Computed values

Compound & Space group & Case & Method & Remark & Emission width at 0 K (hole capture at charge -2) [eV] \\
\hline
monoclinic hafnium oxide & #14 & ($\mathrm{H_{i}}$ + $\mathrm{W_{Hf}}$) complex, total magnetic moment 2 μB for q = -1 and 1 μB for q = -2, metastable configuration at q = -1 & DD-r²SCAN & the host also self-traps holes; such values missed their lab check & 0.51 \\